W6AlGe (space group Pm-3) | r2SCAN+SOC | calculated band gap 0.00 eV
MgSc3Ru2 (space group P4/mmm, no. 123) | PET-OMat-S (machine-learned potential) (remark: without LO-TO splitting) | highest zone-center phonon 299 cm⁻¹